Simulation summary

| Compound | Space group | Functional | Total EPC strength |
|---|---|---|---|
| C15 CaPd2 | - | linear response in PBEsol | 0.23 |
| tin monophosphide (SnP) | I4mm | linear response in PBEsol | 0.35 |